Calculated properties

Q: What does PBE0-D3(BJ)//ωB97X-D3(BJ) give for the metathesis reaction Sn(C2H5)(CH3)3 + Zn(C2H5)2 → Sn(C2H5)2(CH3)2 + Zn(C2H5)(CH3) in the gas phase (remark: not checked against measurements)?
A: The enthalpic barrier at 298 K from infinitely separated reactants along the singlet reaction path is 122.6 kJ mol⁻¹.

Q: What does HSE06+rVV10 on r²SCAN+rVV10 geometries give for Sc single atom + V_Se(top) in free-standing InSe monolayer (remark: the same calculation in r2SCAN+rVV10 missed its lab check; a lower state that displaces an atom of the sheet isn't counted)?
A: The E_sheet + E_free atom − E_sheet+atom at the most stable site is 3.42 eV and the energy change from an adatom on the pristine sheet to the most stable site is -0.57 eV.

Q: What does r2SCAN give for vacancy-assisted Bi migration in TiN (Fm-3m, No. 225) (on N's site, paired with a vacancy of N)?
A: The Bader charge on Bi at the saddle point is -0.84 e, the magnetic moment of Bi at the transition state is 0 μB, the transition-state relaxation volume is 31.0 Å3, the shortest Bi-Ti interatomic distance at the saddle point is 2.41 Å and the shortest Bi-N interatomic distance at the saddle point is 2.65 Å.

Q: What does HSE06 give for the Sn_Zn–Mg_Zn pair in wurtzite ZnO (P63mc, No. 186) (charge +1, spin 1/2, about Cs symmetry, nucleus: Sn with 4 O at 2.02 to 2.03 Å, part of the defect and with the most spin) (remark: probably depends on the cell's size; the isotropic part lacks core polarization)?
A: The A(¹¹⁹Sn) principal value (smallest in magnitude) is -9439 MHz, the ¹¹⁹Sn hyperfine A-tensor eigenvalue with the second-largest absolute value is -9439 MHz and the largest-magnitude principal value of the ¹¹⁹Sn hyperfine tensor is -9440 MHz.

Task: estimate the r2SCAN result for GaN:Y (P63mc, [Y] = 1.2×10²¹ cm⁻³, 2.78% of Ga sites) (periodic array of neutral dopants, at the undoped r2SCAN lattice, no spin-orbit coupling) (remark: the same calculation in HSE06 missed its lab check).
Answer: calculated doping-induced band gap change between the host-like band edges 0.088 eV

Q: What does LAK ΔSCF on r²SCAN geometries give for a Ga atom (neighbours O at 1.86, 1.87, 1.96 and 2.18 Å; H at 1.55 Å; nearest metal Ga at 2.77 Å; 1.55 Å from the defect) at interstitial H (charge -1; as H on metal; nearest metals Ga at 1.6 Å, Ga at 2.1 Å, Ga at 2.5 Å, Ga at 3.0 Å and Ga at 3.7 Å) in amorphous Ga-Zn oxide (Ga:Zn = 5:1) (remark: not checked against measurements; a learned potential made the glass; usually not the lowest form at this charge; includes a lasting rearrangement of the glass; without the cell's charged background, about 0.2 eV higher per unit of positive charge)?
A: The Ga 2p XPS binding energy shift vs. the mean over Ga atoms in the defect-free film is -0.44 eV.

Task: estimate the rev-vdW-DF2 result for an ordered monolayer of the alcohol C8H18O (R-OH → RO* + ½ H2, R = octyl) on clean Mo(110) (remark: this kind of calculation missed its lab check).
Answer: SAM packing density with the lowest energy per adsorbate (3.58 vs 4.09 vs 4.77) 3.58 molecules/nm²

Task: estimate the HSE06 on r²SCAN geometries result for a Ga atom (bonded to 4 O; 3.26 Å from the defect) at interstitial H (charge +1; as a hydroxyl; nearest metals Ga at 2.5 Å, Zn at 2.6 Å, Ga at 3.2 Å, Zn at 3.3 Å and Ga at 3.3 Å) in amorphous ternary oxide containing gallium and zinc in a mole ratio of 2 to 1 (remark: such values missed their lab check; a learned potential made the glass; includes a lasting rearrangement of the glass).
Answer: ⁷¹Ga C_Q -16.2 MHz